Computed values

Calculations on ZnSiO3 (zinc metasilicate) [P-1, No. 2] with BEEF-vdW yield a bulk elastic modulus of 71 GPa. Experiment gives ZnSiO3 (ilmenite) a bulk modulus of 216 GPa (K' assumed 4, static compression XRD). Calculations on V3Mo3Al2C4 [P-3m1, No. 164] with PET-OMat-S (machine-learned potential) yield a bulk elastic modulus of 199 GPa. With PET-OMat-S (machine-learned potential), we obtain for Ba2Pt2Zn [Immm] a bulk elastic modulus of 51 GPa. Calculations on Y2SiSe [P4/mmm, No. 123] with PET-OMat-S (machine-learned potential) yield a bulk elastic modulus of 71 GPa.